DFT results

cubic BeRh₂Ti (#225); r²SCAN, from the Fermi surface; ⟨ħω_p⟩: 2.21 eV